Simulation summary

BeZnS2(102) (I-42d) by DFT-r2SCAN -> surface formation energy 0.60 J m⁻²
BiSn8Be8As12P3(20-3) (C2) by DFT-r2SCAN -> surface formation energy 0.84 J m⁻²